Computed values

A Ga_Si-Ti_Si pair in 4H-silicon carbide (4H polytype, charge 0, spin 1/2, on the hexagonal site of Si and the quasi-cubic site of Si, about Cs symmetry, nucleus: Si with 4 C at 1.85 to 1.90 Å, 1.85 Å from the atom with the most spin, mean of 2 alike) was studied in r2SCAN on HSE06 geometries (remark: probably depends on the cell's size; the isotropic part lacks core polarization), where its isotropic HFCC of ²⁹Si equals 11.0 MHz and its anisotropic ²⁹Si hyperfine constant b (A∥ = a + 2b) equals -0.27 MHz.
A Ga_Zr-Si_Zr pair in monoclinic zirconium oxide (charge 0, spin 1/2, about C1 symmetry, nucleus: Si with 4 O at 1.64 to 1.66 Å, part of the defect, 2.88 Å from the atom with the most spin) was studied in HSE06 (remark: a lower, rearranged state exists; the isotropic part lacks core polarization), where its isotropic HFCC of ²⁹Si equals 18.5 MHz and its anisotropic ²⁹Si hyperfine constant b (A∥ = a + 2b) equals -0.62 MHz.
A Si_Hf-Si_Hf pair in hafnium orthosilicate (space group No. 141) (charge +1, spin 1/2, about C1 symmetry, nucleus: Si with 4 O at 1.61 to 1.70 Å, 1.7 Å from the atom with the most spin) was studied in DD-PBE0 on HSE06 geometries (remark: the isotropic part lacks core polarization), where its isotropic HFCC of ²⁹Si equals 32.9 MHz and its anisotropic ²⁹Si hyperfine constant b (A∥ = a + 2b) equals -1.03 MHz.
A Be_Si center in alpha-quartz silicon dioxide (space group No. 154) (charge -1, spin 1/2, about C1 symmetry, nucleus: Si with 4 O at 1.61 Å, 4.25 Å from the atom with the most spin) was studied in HSE06 (remark: the isotropic part lacks core polarization), where its isotropic HFCC of ²⁹Si equals -1.98 MHz and its anisotropic ²⁹Si hyperfine constant b (A∥ = a + 2b) equals -0.37 MHz.
Within HSE06, a S_Si-Se_Si pair in diamond cubic silicon (space group No. 227) (charge +1, spin 1/2, about C3v symmetry, nucleus: Si with 1 S at 2.29 Å and 3 Si at 2.33 to 2.36 Å, with the most spin, mean of 3 alike) (remark: probably depends on the cell's size; sensitive to the k-mesh; the isotropic part lacks core polarization) is found to have an isotropic HFCC of ²⁹Si of -16.9 MHz and an anisotropic ²⁹Si hyperfine constant b (A∥ = a + 2b) of -5.52 MHz.
A P_Ge-O_i pair in zinc-blende SiGe (space group No. 216) (an ordered alloy, charge 0, spin 1/2, about Cs symmetry, nucleus: Si with 4 Ge at 2.40 to 2.41 Å, 5.99 Å from the atom with the most spin, mean of 2 alike) was studied in HSE06 (remark: this charge is never the stable one; probably depends on the cell's size; sensitive to the k-mesh; the isotropic part lacks core polarization), where its isotropic HFCC of ²⁹Si equals -21.2 MHz and its anisotropic ²⁹Si hyperfine constant b (A∥ = a + 2b) equals -0.91 MHz.
A N_O-Va_O pair in zircon-type ZrSiO4 (charge 0, spin 1/2, about Cs symmetry, nucleus: Si with 4 O at 1.63 to 1.65 Å, 5.54 Å from the atom with the most spin) was studied in PBEsol on HSE06 geometries (remark: this charge is never the stable one; the isotropic part lacks core polarization), where its isotropic HFCC of ²⁹Si equals -13.6 MHz and its anisotropic ²⁹Si hyperfine constant b (A∥ = a + 2b) equals -0.44 MHz.
Within DD-PBE0 on HSE06 geometries, a C_Si-Mg_Si pair in beta-silicon nitride (charge -1, spin 1/2, about C1 symmetry, nucleus: Si with 4 N at 1.70 to 1.74 Å, 1.7 Å from the atom with the most spin) (remark: the isotropic part lacks core polarization) is found to have an isotropic HFCC of ²⁹Si of 28.3 MHz and an anisotropic ²⁹Si hyperfine constant b (A∥ = a + 2b) of -0.79 MHz.